alpha-P2W by optB88-vdW → density of states within about 0.2 eV of the Fermi energy 0.309 states/eV per atom
TiMoN2 (space group P-3m1) by PBEsol (remark: doubtful) → density of states within about 0.2 eV of the Fermi energy 0.266 states/eV per atom, ⟨v_F⟩ 3.508 10⁵ m/s
HfTiGe2 (space group Amm2) by LDA → density of states within about 0.2 eV of the Fermi energy 0.460 states/eV per atom, ⟨v_F⟩ 3.836 10⁵ m/s
CoNi2Si6 (space group P-3m1), (10-10) surface, 6.6 Å film by revPBE (remark: doubtful) → density of states within about 0.2 eV of the Fermi energy 0.519 states/eV per atom
W3GeSi5 (space group Cm), (010) surface, 9.1 Å film by PBEsol → density of states within about 0.2 eV of the Fermi energy 0.543 states/eV per atom
CrFeTe2 (space group Imm2), (010) surface plane, 5.7 Å slab by PBE → density of states within about 0.2 eV of the Fermi energy 0.675 states/eV per atom, spin polarization near the Fermi level 10.78 %, maximum spin magnetic moment on a single atom 3.460 μB
GePdPtSi (space group P2_1/m), (010) surface plane, 3.6 Å slab by r2SCAN → density of states within about 0.2 eV of the Fermi energy 0.602 states/eV per atom
BiNa, (110) film, approximately 12 Å thick, {100} in cubic notation, with lithium replacing the outermost sodium by LDA (remark: doubtful) → density of states within about 0.2 eV of the Fermi energy 0.612 states/eV per atom
L11 PtCu (space group R-3m), (10-10) surface, 3.9 Å film by PBE → density of states within about 0.2 eV of the Fermi energy 0.844 states/eV per atom
BGaNSb (space group R3m), (11-20) surface plane, 5.2 Å slab by PBEsol → density of states within about 0.2 eV of the Fermi energy 0.233 states/eV per atom
ordered W0.75Mo0.25Si2 (space group Immm), (010) surface plane, 11.8 Å slab by r2SCAN → density of states within about 0.2 eV of the Fermi energy 0.339 states/eV per atom
AuCuSn2 (space group P-3m1) by PBEsol → density of states within about 0.2 eV of the Fermi energy 0.321 states/eV per atom, ⟨v_F⟩ 11.32 10⁵ m/s
CoRu2Sn (space group Fm-3m), (110) surface plane, 4.4 Å slab by PBE → density of states within about 0.2 eV of the Fermi energy 1.568 states/eV per atom, spin polarization near the Fermi level -3.52 %, maximum spin magnetic moment on a single atom 1.668 μB
BiTaSe4 (space group P2/m), sheet, 2 layers by PBE+D3(BJ) (remark: doubtful) → density of states within about 0.2 eV of the Fermi energy 0.129 states/eV per atom
B2FeNi (space group Pmn2_1), (010) surface plane, 10.1 Å slab by LDA (remark: doubtful) → density of states within about 0.2 eV of the Fermi energy 0.638 states/eV per atom
Cu2Pt (space group P-3m1), (11-20) surface plane, 4.0 Å slab by LDA (VWN) → density of states within about 0.2 eV of the Fermi energy 0.867 states/eV per atom